crystal, space group, system, functional, computed widest gap near the Fermi level [eV], computed gap between filled and empty levels [eV]
LiLa2CuO2S2, No. 115, "v_Li⁰, 32-atom cell", HSE06 hybrid DFT, 3.309, 0.000